When Mg on Al's site in alpha-Al2O3 (R-3c) (charge 0, spin 1/2, about C1 symmetry, nucleus: Mg with 6 O at 1.90 to 2.34 Å, part of the defect, 2.34 Å from the atom with the most spin) is calculated with PBEsol on HSE06 geometries, the e²qQ/h for ²⁵Mg is 7.30 MHz and the Voronoi spin population of the atom is 0.003 electrons.

We ran HSE06 on cation-deficient wurtzite ZnO with 6.25% of cation sites vacant to compensate In on 12.5% of cation sites (fully relaxed Zn39In6O48 supercell, one special quasi-random structure) (remark: not checked against measurements) and found that its kt² is 10.8 %.

We ran optB88-vdW//rev-vdW-DF2 on the reaction Ru(C6H6)(chd)* → Ru(cyclo[CH2CHCHCHCHCH])(C6H6)* + H* on Ru(0001) precovered with 10.1 H per nm² (1.59 nm² cell, chd: 1,3-cyclohexadiene) (remark: the same calculation in rev-vdW-DF2 missed its lab check on clean surfaces' barriers; the search may have missed a lower arrangement of the layer) and found that its transition-state energy relative to the adsorbed reactant is 1.04 eV and its ΔEa,app (covered − clean), with gas-phase reference states is 0.20 eV.

When a Ga atom (bonded to 4 O; 3.73 Å from the defect) at interstitial H (charge -1; as H on metal; nearest metals Zn at 1.6 Å, Ga at 2.2 Å, Ga at 2.4 Å, Ga at 2.9 Å and Ga at 3.0 Å) in a-GaZnO (Ga:Zn = 1:1) is calculated with r2SCAN (remark: not checked against measurements; a learned potential made the glass; usually not the lowest form at this charge; without the cell's charged background, about 0.2 eV higher per unit of positive charge; with the core hole its sign may differ), the ΔEB(Ga 1s, initial state) with respect to the pristine-film Ga average is 0.13 eV and the Ga 1s binding energy shift in the initial-state approximation, relative to the same atom without the defect is -0.05 eV.

When an isolated pair of neutral Tc and Lu atoms (lowest electronic state found, relative to the separate atoms) is calculated with scalar-relativistic PBE0 (remark: not checked against measurements), the pair interaction energy at an interatomic distance of 0.35 Å is 10205.4 eV, the pair interaction energy at an interatomic distance of 0.4 Å is 6979.6 eV, the pair interaction energy at an interatomic distance of 0.45 Å is 4885.8 eV, the pair interaction energy at an interatomic distance of 0.5 Å is 3428.7 eV, the pair interaction energy at an interatomic distance of 0.6 Å is 1789.1 eV and the pair interaction energy at an interatomic distance of 0.7 Å is 1008.7 eV.

When an O atom (bonded to 2 In, 1 Ga and 1 Zn; 3.00 Å from the defect) at an O vacancy holding two H (charge +2; as one H on metal and a hydroxyl; the missing O was bonded to 3 In and 1 Ga; nearest metals Ga at 1.8 Å, In at 2.3 Å, In at 2.5 Å, In at 2.5 Å and Ga at 3.6 Å) in In-Ga-Zn oxide (amorphous, 2:1:2 metal atomic ratio) is calculated with HSE06 on r²SCAN geometries (remark: such values missed their lab check; a learned potential made the glass), the ¹⁷O quadrupole coupling constant (C_Q) is 2.61 MHz.

When the gas-phase dissociation TaF4(OiPr)⁻ → TaF3(OiPr) + F⁻ is calculated with ωB97M-V//ωB97X-D3(BJ) (remark: not checked against measurements), the ΔE_diss(0 K) is 3.53 eV.

When a t-Hf0.5Zr0.5O2 (110) slab in vacuum (P42/nmc, 2 cation layers) (indexed on a 3.6 × 3.6 × 5.2 Å cell, Hf and Zr in alternate planes, in-plane lattice relaxed, with areas as cut, bare, held to its symmetry) is calculated with r²SCAN+rVV10 (remark: not checked against measurements; the film left that phase as it relaxed, and what it became depends on the search), the mean bond length of surface oxygen with 2 cation neighbours is 2.05 Å and the mean Bader charge of 2-coordinate oxygen at the surface is -1.25 e.

We ran ωB97M-V//ωB97X-D3(BJ) on e + SiO(OH)2 → O + Si(OH)2+ + 2e (dissociative ionization, gas phase) (remark: not checked against measurements) and found that its thermochemical reaction threshold ΔE(0 K) is 14.74 eV.

We ran PBEsol ΔSCF on HSE06 geometries on a Ge atom (bonded to 4 Ge at 2.45 to 2.47 Å; 8.0 Å into the Ge from the interface) in a stack of nitrided GeO2 on Ge(001) (remark: atoms' shifts narrowly missed their lab check; one small model of the interface) and found that its Ge 2p BE shift (reference: mean Ge⁰ peak position inside the Ge layer) is 0.00 eV, its Ge 2p binding energy shift without final-state screening, measured from the average line inside the germanium is 0.00 eV and its final-state (relaxation) component of the Ge 2p chemical shift referenced to the mean peak position inside the germanium is 0.00 eV.

We ran harmonic transition-state theory on rev-vdW-DF2 on CCH2OH* → CH2C* + OH* on Co(0001) (remark: this method missed its lab check on barriers) and found that its lg(k_fwd/s⁻¹) at 200 °C is 6.1, its lg(k_fwd/s⁻¹) at 300 °C is 7.2, its lg(k_fwd/s⁻¹) at 400 °C is 8.0 and its log10(k_rev/s⁻¹) at 300 °C, per site at unit coverages is 0.3.

We ran ωB97X-D3(BJ) on the oxidative addition reaction Ir(acac)(g) + SiH2Cl2(g) → Ir(SiH2Cl)(acac)Cl(g) (acac: acetylacetonate) and found that its entropy of the singlet transition state relative to the separated reactants at 298 K and 1 bar is -175.6 J/(mol K) and its vibrational zero-point component of Δ‡H on the singlet PES referenced to the separated reactants is 2.4 kJ mol⁻¹.